We ran HISS on the (101) surface plane of Ga-Sn-Bi compound Ga2SnBi2 (I4/mmm) (slab thickness = 11.2 Å) and found that its work function is 4.3 eV.
We ran HSE06 hybrid DFT on a (10-10) surface slab of Y3Sb2Te (thickness ≈ 11 Å, indexed as {211} in the underlying cubic cell) and found that its work function is 3.9 eV.
When the (100) surface plane of V-Pd compound VPd5 (Cmmm) (slab thickness = 3.8 Å) is calculated with DFT-LDA, the work function is 5.0 eV.
We ran DFT (PBEsol) on the (110) surface plane of Ba-Sr-Ca compound Ba2Sr6Ca (C2/m) (slab thickness = 10.8 Å) and found that its work function is 2.4 eV.
We ran BLYP on the (100) surface plane of Zn-Ga-Al compound Zn2Ga2Al3 (C2/m) (slab thickness = 11.4 Å) and found that its work function is 3.7 eV.
When the (100) surface plane of Nb-Pd compound NbPd (C2/m) (slab thickness = 18.1 Å) is calculated with r²SCAN+SOC, the work function is 4.3 eV.
When a (001) surface slab of Ir-Rh compound Ir2Rh (t ≈ 11 Å, outermost Rh atoms replaced with Au) is calculated with HSEsol, the work function is 5.7 eV.
We ran HSE06 hybrid DFT on the (010) surface of YHf5N6 (C2/m) (4.8 Å film) and found that its work function is 3.5 eV.
When the (101) surface plane of Lu-Ag compound LuAg4 (I4/m) (slab thickness = 10.5 Å) is calculated with HSE06 hybrid DFT, the work function is 4.2 eV.
When a (010) surface slab of tantalum niobium phosphide Ta2NbP (around 14 Å in thickness, indices relative to the ordered structure's axes) is calculated with DFT (PBEsol), the work function is 4.5 eV.
When the (100) surface plane of hafnium ruthenium platinum silicide HfRuPtSi2 (I-4m2) (slab thickness = 5.9 Å) is calculated with HSE06 hybrid DFT, the work function is 4.7 eV.
We ran r²SCAN+SOC on the (100) surface plane of lanthanum indium telluride La4InTe3 (I4/mmm) (slab thickness = 9.6 Å) and found that its work function is 3.0 eV.